Calculated properties

* Sn5Li2 [P4/mbm], cell and coordinates from the r²SCAN meta-GGA: LAK + Boltzmann transport with a constant mean free path (remark: the same calculation in r2SCAN missed its lab check) Hall carrier density at 295 K from the absolute value of the average Hall coefficient 27.4 ×10²² cm⁻³, Hall mobility at 295 K normalized to a 1 nm mean free path 0.212 cm²/(V s)
* regular As-As bond + 2 F, near the Al2O3/In0.5Ga0.5As(001) interface, As-terminated, at a depth of 1.2 Å in In0.5Ga0.5As, measured from interface 1 between its upper As-terminated (001) face and Al2O3: r2SCAN (remark: one site in one model; the passivant doesn't stay bonded at the defect; the defect moves or rebonds away from this site; includes a wider rearrangement of the stack; not checked against measurements) E_b relative to 2 free F atoms (positive if bound), at fixed charge q = 0 10.01 eV, binding energy relative to 2 free F atoms (positive if bound), Fermi level at the VBM of In0.5Ga0.5As 10.01 eV, E_b(2 F), free-atom reference, positive if bound, E_F = E_VBM + E_g/2 of In0.5Ga0.5As 10.01 eV, energy released on binding 2 free F atoms, E_F = E_CBM of In0.5Ga0.5As 10.01 eV